According to LDA on r2SCAN+rVV10 geometries, an isolated TiO2(101) slab of 4 cation layers cleaved from bulk anatase (I41/amd) (biaxially strained by +2%, no adsorbates) (remark: not checked against measurements; these methods wrongly put other TiO2 phases below rutile) has an energy relative to the bulk rutile (P42/mnm) phase without strain of 270.4 meV per cation and an energy of the equally strained crystal that it was cut from relative to the bulk rutile (P42/mnm) phase without strain of 8.8 meV per cation.